Task: estimate the HSE06 hybrid DFT result for CsKBr$_{2}$ in No. 225.
Answer: theoretical smallest direct gap 5.268 eV

Q: What does PET-OMAD-S (machine-learned potential) give for AgLa$_{2}$Y in No. 123 (remark: without LO-TO splitting)?
A: The ω$_{max}$(Γ) is 115 1/cm.